First-principles data

MgAl2SiN4 (space group Cmc21, orthorhombic) by DD-RSH-CAM -> computed VBM–CBM gap 6.12 eV
Mg3HgCd2Sb12 (space group C2, monoclinic) by r2SCAN+rVV10 -> computed VBM–CBM gap 0.70 eV
zinc chloride (space group Pna21, orthorhombic) by HSE06+D3 -> computed VBM–CBM gap 5.57 eV
magnesium hexafluorostannate (space group R-3, rhombohedral) by HSE06 -> computed VBM–CBM gap 7.80 eV
Zn2Be3Si5N10 (space group Pna21, orthorhombic) by HSE06 -> computed VBM–CBM gap 6.27 eV
LN-type zinc metastannate by an optimally tuned hybrid with spin-orbit coupling -> computed VBM–CBM gap 3.70 eV [experiment: band gap 3.4 eV]
TiMo2ZnC2 (space group P63/mmc, hexagonal) by r2SCAN -> computed VBM–CBM gap 0.00 eV
Rb4HgGa12Sb6P4 (space group I-43m, cubic) by r2SCAN -> computed VBM–CBM gap 0.95 eV
Zr6Ti2Re (space group C2/m, monoclinic) by r2SCAN -> computed VBM–CBM gap 0.00 eV
Ca2Bi (space group I4/mmm) by r2SCAN+rVV10 -> computed VBM–CBM gap 0.13 eV
LiGaTi2O6 (space group R3) by r2SCANh -> computed VBM–CBM gap 4.75 eV
Na2S5 (space group Pnma) by DD-r2SCANH -> computed VBM–CBM gap 3.60 eV
Be3AlN3 (space group P63/mmc, hexagonal) by HSE06 -> computed VBM–CBM gap 5.47 eV
Zn3Be2S5 (space group Cm, monoclinic) by HSE06 -> computed VBM–CBM gap 3.95 eV
boron subphosphide (space group R-3m, rhombohedral) by DD-RSH-CAM -> computed VBM–CBM gap 3.35 eV [experiment: band gap 3.3 eV (300 K, indirect)]
CdGa4ON4 (space group R3m, rhombohedral), spin-unpolarized by r2SCAN -> computed VBM–CBM gap 0.72 eV